Calculations on a neutral S vacancy (site 2 of 2) in Zn3SSeTe (Pm) (24-atom cell, from the pure elements) with r²SCAN+rVV10+SOC yield an energy of formation of 4.1 eV.
Calculations on a neutral Cr monovacancy in CsCrTe<sub>2</sub> (R3m, no. 160) (28-atom supercell, elemental reference states) with HSE06 hybrid DFT (remark: doubtful: it includes the strain energy of another functional's geometry) yield an energy of formation of 3.8 eV.
Calculations on a neutral Pt antisite on the W site in WPt<sub>6</sub>Au (P4/mmm, no. 123) (32-atom supercell, elemental reference states) with r2SCAN meta-GGA yield an energy of formation of 1.2 eV.
Calculations on a neutral As antisite on the Ga site (next to 2 N) in Ga<sub>3</sub>B<sub>5</sub>N<sub>4</sub>As<sub>4</sub> (Cm, no. 8) (32-atom supercell, elemental reference states) with rMS-RPBEl (remark: doubtful: it includes the strain energy of another functional's geometry) yield an energy of formation of 1.6 eV.
With DFT-LDA, we obtain for a neutral S monovacancy (next to 2 Cu and 1 S) in AgCuS<sub>6</sub> (P-1, no. 2) (32-atom supercell, elemental reference states) (remark: doubtful: it includes the strain energy of another functional's geometry) an energy of formation of 0.7 eV.
With DFT (PBEsol), we obtain for a neutral La monovacancy (next to 4 Cu and 3 Ir) in La<sub>4</sub>Ir<sub>3</sub>Cu (Pmm2, no. 25) (32-atom supercell, elemental reference states) an energy of formation of 3.2 eV.
Calculations on neutral interstitial H in Cu<sub>6</sub>ZnGa (P-6m2, no. 187) (24-atom supercell, elemental reference states) with MACE-MPA-0 (machine-learned potential) yield an energy of formation of 0.7 eV.
With HSE06 hybrid DFT, we obtain for a neutral Co monovacancy in V<sub>2</sub>Co<sub>2</sub>Zn (P4/mbm, no. 127) (30-atom supercell, elemental reference states) (remark: doubtful: it includes the strain energy of another functional's geometry) an energy of formation of 1.0 eV.